Simulation summary

C₆H₆ adlayer on the Mo(111) surface, in-plane cell area 1.2 nm² / rev-vdW-DF2 (remark: not checked against measurements) / mean adsorption energy per adsorbate (negative if bound) (0.8 per nm²) -1.95 eV / mean adsorption energy per adsorbate (negative if bound) (1.7 per nm²) -1.86 eV / mean adsorption energy per adsorbate (negative if bound) (2.5 per nm²) -1.73 eV / mean adsorption energy per adsorbate (negative if bound) (3.3 per nm²) -1.45 eV
adlayer of iPr-dad on Co/Si-terminated CoSi2(110), 1.62 nm² cell, iPr-dad: 1,4-diisopropyl-1,4-diazabutadiene / rev-vdW-DF2 (remark: not checked against measurements; a forced packing, past saturation) / mean adsorption energy per adsorbate (negative if bound) (3.1 per nm²) -0.66 eV
C₆H₆-covered Si-terminated (101̄1) surface of hexagonal MoSi₂, in-plane cell area 1.07 nm² / rev-vdW-DF2 (remark: not checked against measurements; a forced packing, past saturation) / mean adsorption energy per adsorbate (negative if bound) (2.8 per nm²) 0.27 eV
CH₃ adlayer on the Ru(101̄1) surface, in-plane cell area 0.93 nm² / rev-vdW-DF2 (remark: at best metastable in rev-vdW-DF2; a forced packing, past saturation) / mean adsorption energy per adsorbate (negative if bound) (11.9 per nm²) -1.64 eV / mean adsorption energy per adsorbate (negative if bound) (13.0 per nm²) -1.46 eV
an adlayer of NO on Cu(111), 0.9 nm² cell / RPBE//rev-vdW-DF2 (remark: lies above a mixture of thinner and denser layers in rev-vdW-DF2) / mean adsorption energy per adsorbate (negative if bound) (15.5 per nm²) -0.11 eV
an adlayer of C2H4 on Rh(111), 1.01 nm² cell / r2SCAN+rVV10//rev-vdW-DF2 (remark: the slab's lower magnetic state isn't used) / mean adsorption energy per adsorbate (negative if bound) (1.0 per nm²) -1.50 eV / mean adsorption energy per adsorbate (negative if bound) (2.0 per nm²) -1.47 eV / mean adsorption energy per adsorbate (negative if bound) (3.0 per nm²) -1.44 eV / mean adsorption energy per adsorbate (negative if bound) (4.0 per nm²) -1.41 eV / mean adsorption energy per adsorbate (negative if bound) (5.0 per nm²) -1.36 eV / mean adsorption energy per adsorbate (negative if bound) (6.0 per nm²) -1.22 eV
adsorbed NH₃ layer on Sc/Si-terminated ScSi(010) (lattice constants c < a < b), in-plane cell area 1.16 nm² / rev-vdW-DF2 (remark: not checked against measurements) / mean adsorption energy per adsorbate (negative if bound) (0.9 per nm²) -1.03 eV / mean adsorption energy per adsorbate (negative if bound) (3.4 per nm²) -0.99 eV
an adlayer of AlF on W(110), 1.14 nm² cell / RPBE//rev-vdW-DF2 (remark: not checked against measurements) / mean adsorption energy per adsorbate (negative if bound) (14.1 per nm²) -2.42 eV
NH₃ adlayer on the Ir(111) surface, in-plane cell area 1.03 nm² / r2SCAN+rVV10//rev-vdW-DF2 / mean adsorption energy per adsorbate (negative if bound) (1.0 per nm²) -1.47 eV / mean adsorption energy per adsorbate (negative if bound) (1.9 per nm²) -1.37 eV / mean adsorption energy per adsorbate (negative if bound) (2.9 per nm²) -1.27 eV / mean adsorption energy per adsorbate (negative if bound) (3.9 per nm²) -1.20 eV / mean adsorption energy per adsorbate (negative if bound) (4.8 per nm²) -1.03 eV / mean adsorption energy per adsorbate (negative if bound) (5.8 per nm²) -0.94 eV
NH₃-covered Al/Ir-terminated IrAl(110), in-plane cell area 1.02 nm² / r2SCAN+rVV10//rev-vdW-DF2 (remark: not checked against measurements) / mean adsorption energy per adsorbate (negative if bound) (1.0 per nm²) -1.01 eV / mean adsorption energy per adsorbate (negative if bound) (2.0 per nm²) -0.97 eV / mean adsorption energy per adsorbate (negative if bound) (2.9 per nm²) -0.89 eV / mean adsorption energy per adsorbate (negative if bound) (3.9 per nm²) -0.81 eV / mean adsorption energy per adsorbate (negative if bound) (4.9 per nm²) -0.72 eV / mean adsorption energy per adsorbate (negative if bound) (5.9 per nm²) -0.62 eV
an adlayer of tmeda on Ni/Si-terminated NiSi(111), 1.54 nm² cell, tmeda: tetramethylethylenediamine / optB88-vdW//rev-vdW-DF2 (remark: not checked against measurements) / mean adsorption energy per adsorbate (negative if bound) (0.6 per nm²) -1.85 eV / mean adsorption energy per adsorbate (negative if bound) (1.3 per nm²) -1.66 eV / mean adsorption energy per adsorbate (negative if bound) (1.9 per nm²) -1.46 eV / mean adsorption energy per adsorbate (negative if bound) (2.6 per nm²) -1.39 eV